{"compound": "V4CrAl", "space_group": "C2/m", "method": "r2SCAN", "V 3d orbital occupancy per atom": 4.0, "vanadium 3d band centre (filled states only, Fermi level at zero) [eV]": -1.58, "Cr 3d orbital occupancy per atom": 5.1, "chromium 3d band centre (filled states only, Fermi level at zero) [eV]": -1.91, "Al 3p orbital occupancy per atom": 2.6, "aluminum 3p band centre (filled states only, Fermi level at zero) [eV]": -2.88}
{"compound": "NpRbH2Br8", "space_group": "No. 2", "method": "r²SCAN+rVV10", "Rb 4p orbital occupancy per atom": 6.0, "centroid of the occupied Rb 4p PDOS (E_VBM = 0) [eV]": -9.64, "Np 6d orbital occupancy per atom": 2.5, "Np 5f orbital occupancy per atom": 3.8, "centroid of the occupied Np 5f PDOS (E_VBM = 0) [eV]": -1.03, "H 1s orbital occupancy per atom": 0.5}